Computed values

third transition state (TS3) in the aqueous cleavage of the Si-O bond of SiF₃-OSiH₃, a cluster model of SiO₂, by F⁻, 1 further explicit water, etchant at 1 mol/L, associative path; at this point: H transfer | B3LYP-D4/C-PCM | Si(central)–O(leaving) bond length: 1.931 Å | modulus of the imaginary frequency ωi: 1196 1/cm
intermediate (INT) along the aqueous-phase pathway for Si–O bond breaking by the HF₂⁻ anion in the Si(OH)₂F-OSi(OH)₃ cluster model of SiO₂, 6 further explicit waters, etchant at 1 mol/L, associative path; at this point: adduct | B3LYP-D4/C-PCM | Si(central)–O(leaving) bond length: 1.650 Å
reaction intermediate of Si–O bond cleavage by H₂PO₄⁻ ions in water for Si(CH₃)(OH)₂-OSi(OH)₃, a molecular cluster representing low-k SiCOH, 3 further explicit waters, etchant at 1 mol/L, associative path; at this point: adduct | B3LYP-D4/C-PCM | Si(central)–O(leaving) bond length: 1.685 Å
fifth transition state in the aqueous cleavage of the Si-O bond of Si(NH2)2(OH)-OSiH3 (a cluster model of silicon oxynitride) by H3PO4 with H3O⁺, 3 further explicit waters, etchant at 1 mol/L, its parts already together, associative path; at this point: Si-O forms | B3LYP-D4/C-PCM | Si(central)–O(leaving) bond length: 1.665 Å | modulus of the imaginary frequency ωi: 89 1/cm | incipient Si–O bond length: 2.769 Å | angle of the bond being formed to the leaving-group bond: 172 deg
first transition state in the aqueous cleavage of the Si-O bond of SiF3-OAl(OH)2(H2O) (a cluster model of a silicate of Al) by acid hydrolysis with H3O⁺, 3 further explicit waters, etchant at 1 mol/L, associative path; at this point: Si-O forms and H transfer | B3LYP-D4/C-PCM | Si(central)–O(leaving) bond length: 1.597 Å | modulus of the imaginary frequency ωi: 366 1/cm | incipient Si–O bond length: 1.928 Å | angle of the bond being formed to the leaving-group bond: 89 deg
the second transition state in the aqueous cleavage of the Si-O bond of Si(OH)3-OTi(OH)3 (a cluster model of a silicate of Ti) by H3PO4, 3 further explicit waters, etchant at 1 mol/L, associative path; at this point: Si-O breaks | B3LYP-D4/C-PCM | Si(central)–O(leaving) bond length: 2.052 Å | modulus of the imaginary frequency ωi: 60 1/cm
SiF₃-OSiH₃ + H2O in water, first intermediate of Si-O bond hydrolysis (cluster model of SiO₂), 2 further explicit waters, in pure water, associative path; at this point: adduct | B3LYP-D4/C-PCM | Si(central)–O(leaving) bond length: 1.646 Å
second transition state in the aqueous cleavage of the Si-O bond of Si(OH)3-OGe(OH)3 (a cluster model of SiGe's oxide) by HF with H3PO4, 3 further explicit waters, etchant at 1 mol/L, its parts already together, associative path; at this point: H transfer | B3LYP-D4/C-PCM | Si(central)–O(leaving) bond length: 1.821 Å | modulus of the imaginary frequency ωi: 485 1/cm